First-principles data

## substrate-free HfO2 film with a thickness of 8 cation layers, cut parallel to the (011) plane of the polar Pca21 crystal, bare slab, polar direction along c
r2SCAN+rVV10 results
remark: not checked against measurements; includes the effect of the field from its faces' net charge; it may have no barrier to the lower form; only metastable
excess normal force per unit width per face along the 5.22 Å cell edge (positive in tension): -2.29 N/m
surface excess stress per side of the slab, at right angles to the 5.22 Å cell axis (negative if compressive): 2.32 N/m
per-face excess shear stress magnitude along the 5.22 Å cell vector: 2.46 N/m